crystal, case, theory, remark, result
near-interface oxygen vacancy in a-Al2O3/a-InGaZnO4, "3.1 Å from interface 2 in a-Al2O3, coordinated by 3 Al", HSE06, one site in one model; this method missed its lab check, isotropic Al-27 hyperfine coupling of the atom with the most spin (charge state +1) 571.1 MHz
near-interface oxygen vacancy in a-Al2O3/a-InGaZn4O7, "3.0 Å from interface 1 in a-Al2O3, coordinated by 3 Al", HSE06, one site in one model; this method missed its lab check, isotropic Al-27 hyperfine coupling of the atom with the most spin (charge state +1) 408.0 MHz
an O vacancy near the interface of Al2O3 on 4H-SiC(0001), "5.4 Å into the amorphous Al2O3 from interface 1, the Si face, (0001), of 4H-SiC against Al2O3, at a site bonded to 3 Al", HSE06, one site in one model; this method missed its lab check, isotropic Al-27 hyperfine coupling of the atom with the most spin (charge state +1) 429.9 MHz
an O vacancy near the interface of amorphous Al2O3 on amorphous SiO2, "2.1 Å into the amorphous Al2O3 from interface 2, at a site bonded to 3 Al", HSE06, one site in one model; this method missed its lab check, isotropic Al-27 hyperfine coupling of the atom with the most spin (charge state -1) 171.6 MHz